At the r²SCAN level, rhombohedral Na4Bi3MnS8 (sodium bismuth manganese sulfide) (R-3m, rhombohedral) shows a nearest-neighbour bond length d(Mn–S) of 2.58 Å, a nearest-neighbour bond length d(Bi–S) of 2.81 Å and a nearest-neighbour bond length d(Na–S) of 2.85 Å.
At the r2SCAN+rVV10 level, C18H8Ag3N3O3 (C2/c) shows a nearest-neighbour bond length d(C–H) of 1.08 Å, a nearest-neighbour bond length d(C–N) of 1.16 Å, a dNN(C–C) of 1.24 Å, a nearest-neighbour bond length d(O–N) of 1.24 Å and a nearest-neighbour bond length d(Ag–C) of 2.07 Å.
According to r²SCAN, CeBN2 (P-1) has a nearest-neighbour bond length d(B–N) of 1.44 Å and a nearest-neighbour bond length d(Ce–N) of 2.36 Å.
At the r²SCAN level, tetragonal La-Ir-Cu-Sn compound La2Ir3CuSn4 (P-4m2, tetragonal) shows a nearest-neighbour bond length d(Ir–Sn) of 2.59 Å, a nearest-neighbour bond length d(Cu–Sn) of 2.64 Å and a nearest-neighbour bond length d(La–Ir) of 3.45 Å.
At the r²SCAN level, orthorhombic Ca-Mg-Rh compound CaMg5Rh2 (Immm, orthorhombic) shows a nearest-neighbour bond length d(Mg–Rh) of 2.56 Å and a nearest-neighbour bond length d(Ca–Rh) of 3.18 Å.
At the r²SCAN level, La2Rh3Ir3B4 (P2/m) shows a nearest-neighbour bond length d(Ir–B) of 2.22 Å, a nearest-neighbour bond length d(Rh–B) of 2.24 Å and a dNN(La–La) of 3.12 Å.
According to r²SCAN, orthorhombic HfTa3B4 (hafnium tantalum boride) (Pmm2, orthorhombic) has a dNN(B–B) of 1.87 Å, a nearest-neighbour bond length d(Ta–B) of 2.40 Å and a nearest-neighbour bond length d(Hf–B) of 2.45 Å.
According to r²SCAN, tetragonal NbO8Rb3 (I-42m, tetragonal) has a dNN(O–O) of 1.48 Å, a nearest-neighbour bond length d(Nb–O) of 2.00 Å and a nearest-neighbour bond length d(Rb–O) of 2.81 Å.
According to r2SCAN+rVV10, triclinic C16H10N2OS (P-1, triclinic) has a nearest-neighbour bond length d(H–O) of 0.98 Å, a nearest-neighbour bond length d(C–H) of 1.08 Å, a nearest-neighbour bond length d(C–N) of 1.16 Å, a dNN(C–C) of 1.37 Å and a nearest-neighbour bond length d(C–S) of 1.75 Å.
According to r²SCAN, CoAlGe (P4/nmm) has a nearest-neighbour bond length d(Co–Ge) of 2.44 Å and a nearest-neighbour bond length d(Co–Al) of 2.47 Å.
According to r²SCAN, BaGa(PO4)2 (P-3) has a nearest-neighbour bond length d(P–O) of 1.53 Å, a nearest-neighbour bond length d(Ga–O) of 1.95 Å and a nearest-neighbour bond length d(Ba–O) of 2.92 Å.
At the r²SCAN level, monoclinic Hf-Ti-Bi compound Hf3Ti4Bi2 (C2/m, monoclinic) shows a dNN(Ti–Ti) of 2.92 Å, a nearest-neighbour bond length d(Hf–Ti) of 2.93 Å and a nearest-neighbour bond length d(Ti–Bi) of 3.00 Å.